- Cl⁻ formation from gaseous RuCl(CO)3 by electron-induced ion-pair dissociation, leaving Ru(CO)3⁺: ωB97M-V//ωB97X-D3(BJ) (remark: not checked against measurements) thermochemical threshold Eth(0 K) 7.24 eV
- splitting of chemisorbed Al(CH3)2F into adsorbed Al(CH3)2 and a fluorine adatom on Al-terminated Al3Ta(110): harmonic transition-state theory on optB88-vdW//rev-vdW-DF2 (remark: the same calculation in rev-vdW-DF2 missed its lab check on barriers) log10(kf/s⁻¹) at 200 °C 6.6, log10(kf/s⁻¹) at 300 °C 7.8, log10(kf/s⁻¹) at 400 °C 8.6, log10 of the backward rate constant in site⁻¹ s⁻¹ at 300 °C and unit coverages 12.2, log10 of the reaction probability per incident gas molecule at 300 °C 0.0
- the gas-phase dissociative electron attachment e⁻ + BCl3(PH3) → BCl2(PH3) + Cl⁻: ωB97M-V//ωB97X-D3(BJ) (remark: not checked against measurements) thermochemical threshold Eth(0 K) 0.91 eV
- wolfram [Im-3m], (5 5 -2) face, non-reconstructed, misoriented from the (110) plane: LDA on rescaled PBEsol geometries (remark: not checked against measurements) surface energy 3.95 J/m2
- splitting of chemisorbed SiI2CH3 into adsorbed SiICH3 and an iodine adatom on Si-terminated WSi2(112) with the tetragonal structure: r²SCAN+rVV10//rev-vdW-DF2 (remark: the same calculation in rev-vdW-DF2 missed its lab check) Ea from the adsorbed reactant 0.39 eV
- ordered Hf0.5Zr0.5O2 [Cmmm], Si at an interstitial site, dopant-favourable growth limit, μ_Si − μ_Si(elemental) = -0.02 eV: r²SCAN with HSE06 band edges (remark: a lower state may be missing; the host itself is unstable; the chemical potentials are unsure; not checked against measurements) formation energy at the VBM for charge state +2 -3.93 eV, formation energy at the VBM for charge state +1 1.17 eV, formation energy at the VBM for charge state 0 5.46 eV, formation energy at the VBM for charge state -1 9.93 eV, formation energy at the VBM for charge state -2 13.95 eV, formation energy at the VBM for charge state -3 18.73 eV
- N on O's site in amorphous In-Zn oxide (In:Zn = 2:1), at an O site originally bonded to Zn at 2.07 Å, Zn at 2.10 Å, In at 2.17 Å, In at 2.32 Å, Fermi level at the conduction band minimum, against ½N2 and ½O2: r²SCAN (remark: a learned potential made the glass; not checked against measurements, and a related check on crystals missed; a single hole may be bound too weakly; one site in one model) formation energy of the defect in the 0 charge state 4.61 eV
- pseudomorphic rhenium on iridium (110), film thickness of 3 monolayers: r²SCAN+rVV10 Φ 4.61 eV, minimum first-layer–substrate Ir distance 2.72 angstrom, q_Bader per atom (first layer) 0.42 e, surface-layer spin moment per atom, magnitude, from Hirshfeld analysis 0.00 Bohr magnetons, top-layer d-band centroid relative to the Fermi energy -0.77 eV
- a-InGaZnO (In:Ga:Zn = 1:3:2), Zn atom (bonded to 4 O; 3.26 Å from the defect) at an O vacancy holding two H (charge 0; as two H on metals; the missing O was bonded to 2 In and 1 Ga; nearest metals In at 1.8 Å, Ga at 1.8 Å, In at 2.3 Å, Ga at 3.1 Å and Ga at 3.2 Å): r²SCAN (remark: such values missed their lab check; a learned potential made the glass) ⁶⁷Zn C_Q 23.8 MHz, electric field gradient asymmetry parameter 0.72
- Ge dangling bond with two Ge and one O back bonds near the Ge(001)/SiO2 interface, 0.6 Å into the Ge from interface 1, total charge 0, reaction: Ge• + H2 → Ge-H + H: HISS (remark: one path at one site in one model; the released atom ends up bonded, not free; not checked against measurements) forward activation energy 1.02 eV
- gas-phase reaction Si(iBu)Cl3 → SiCl3 + iBu: ωB97M-V//PBE0-D3(BJ) bond strength as the dissociation enthalpy at T = 298 K 387.5 kJ/mol, ΔG (298 K, 1 bar) 329 kJ/mol, ΔG (500 K, 1 bar) 288 kJ/mol, ΔG (700 K, 1 bar) 247 kJ/mol
- disilicon dinitride oxide [Cmc21], O vacancy, spin-polarized, total moment 0 μB at charge state 0 and 1 μB at charge state -1: DD-r²SCAN (remark: such barriers missed their lab check, and real ones can be far lower) Marcus activation energy for electron capture by the defect in charge state 0 0.02 eV
- gas-phase dissociation GaMe2(dmae)⁺ → GaMe(dmae) + CH3⁺, dmae: 2-dimethylaminoethoxo: ωB97M-V//ωB97X-D3(BJ) (remark: not checked against measurements) reaction energy for dissociation at 0 K 5.08 eV
- clean Cu(111) surface, reaction AlMe2(OiPr) → C5H12AlO* + H* (by C-H scission; AlMe2(OiPr) = isopropoxodimethylaluminium) at a full inhibitor layer of butanethiol (bound by BuSH → C4H9S* + ½ H2; 6.1 per nm²), less one molecule per cell,, 1.48 nm² supercell: r²SCAN+rVV10 (remark: an unconfirmed saddle; the inhibitors move aside, over an unknown barrier) dTS(C–H), reacting atoms 1.88 angstrom, dTS(H–Cu), reacting atoms 1.73 angstrom, dTS(C–Cu), reacting atoms 2.14 angstrom
- reaction of [Ga(C2H7NO)(H2O)4]³⁺ with C2H7NO in water to yield [Ga(C2H7NO)(C2H8NO)(OH)(H2O)2]³⁺ and H2O, ligand, in any protonation state: ethanolamine: PBE0-D3(BJ)/SMD//B3LYP-D4 with 12 explicit outer waters (remark: the same calculation in ωB97M-V/SMD missed its lab check; the method's mean absolute error on like measurements is 2.2 log units) common logarithm of the equilibrium binding constant at 25 °C 4.3
- hexagonal gallium(III) nitride, Ga-vacancy-assisted migration of Ga-site Y, path: the lowest for long-range travel within one plane, charge -3: r²SCAN (remark: a rival form or path lies close; not checked against measurements) lowest eigenvalue of the saddle-point elastic dipole tensor relative to the orientation-averaged ground state (positive for lattice expansion) -4.1 eV, intermediate principal value of the saddle-point elastic dipole tensor relative to the orientation-averaged ground state (positive = expansive) 7.1 eV, maximum eigenvalue of the elastic dipole difference P_saddle − ⟨Pgs⟩, with ⟨ ⟩ the average over orientations (positive = expansive) 11.8 eV
- isolated neutral Rb–Tl atom pair, head-on approach along the lowest potential curve found, at the stated c.m. energy: scalar-relativistic r²SCAN (remark: not checked against measurements) distance of closest approach at 300 eV 0.976 angstrom, distance of closest approach at 1000 eV 0.724 angstrom, distance of closest approach at 3000 eV 0.525 angstrom
- gaseous LaCp3⁻, doublet, anion of: tris(cyclopentadienyl)lanthanum: ωB97X-D3(BJ) zero-point vibrational energy 6.794 eV
- amorphous InGaZnO4 of low density (4.75 g/cm³), O atom (bonded to 1 In, 1 Ga and 1 Zn; 2.46 Å from the defect) at interstitial H (charge +1; as a hydroxyl; nearest metals Zn at 2.4 Å, Zn at 2.4 Å, Ga at 2.7 Å, In at 2.9 Å and Zn at 3.4 Å): LAK on r²SCAN geometries (remark: such values missed their lab check; a learned potential made the glass) NQCC C_Q for ¹⁷O 4.81 MHz
- aqueous half-reaction [PtCl2(OH)2(H2O)2] + 2 H⁺ + 2 e⁻ ⇌ [PtCl2(H2O)2] + 2 H2O: r²SCAN-D4/SMD//B3LYP-D4 with 12 explicit outer waters (remark: the method's mean absolute error on like measurements is 0.30 V) standard potential E° vs. SHE 0.83 V
- gaseous AsO, name: arsenic monoxide: ωB97M-V without VV10//ωB97X-D3(BJ) μ 2.81 D
- monoclinic hafnium dioxide, F at an interstitial site, M_tot = 1 μ_B at q = 0, M_tot = 0 μ_B at q = -1, metastable state at q = 0: HSE (remark: such energies were too low in their lab check) vertical emission energy for radiative capture of an electron by the defect in charge state 0 2.82 eV
- α-Al2O3 [R-3c], C on Al's site next to a vacancy of O, charge 0, spin 1/2, about C1 symmetry, nucleus: O with 1 C at 1.47 Å and 3 Al at 1.90 to 2.21 Å, 1.47 Å from the atom with the most spin: DD-PBE0 on HSE06 geometries (remark: this charge is never the stable one) a_iso(¹⁷O) -10.5 MHz, uniaxial hyperfine constant b of the oxygen-17 nucleus (A∥ = a + 2b) -8.99 MHz, ¹⁷O quadrupole coupling constant -7.61 MHz, spin density integrated over the atom's Voronoi cell 0.046 electrons
- Si dangling bond (backed by two Si and one O) with added NH2 near the interface of HfO2/SiO2 on Si(001), interface 1 (SiO2 on the upper Si(001) face), 0.6 Å into the Si: HSE (remark: one site in one model) net spin moment, q = 0 0.00 Bohr magnetons